Calculated properties

- BaPrAlO$_4$ (space group I4mm): LDA+U+SOC harmonic mean of the directional hole effective masses 1.294 m0, largest on-site spin moment 1.831 μ_B, max. abs. orbital moment on a single atom 2.874 μ_B
- Pb3CdSnTe5 (space group R3m): SCAN harmonic mean of the directional hole effective masses 0.184 m0
- ZrMoWO$_8$ (space group Cm), under 6 GPa: GGA-PBEsol harmonic mean of the directional hole effective masses 1.850 m0
- InGaWO$_6$ (space group P-31c): vdW-DF-cx (remark: doubtful) harmonic mean of the directional hole effective masses 2.009 m0
- HfZrPdS$_6$ (space group P1), +2% (010) biaxial strain: WC harmonic mean of the directional hole effective masses 0.658 m0
- Mg2CuScSe4 (space group I-4), at 6 GPa: r2SCAN meta-GGA (remark: doubtful) harmonic mean of the directional hole effective masses 1.718 m0
- C4H10Cl2N10Zn (space group C2/c), at 16 GPa: HSE06 hybrid DFT (remark: doubtful) harmonic mean of the directional hole effective masses 2.284 m0
- Sr$_3$Bi$_2$O$_8$ (space group R-3m): DFT-LDA (remark: doubtful) harmonic mean of the directional hole effective masses 4.133 m0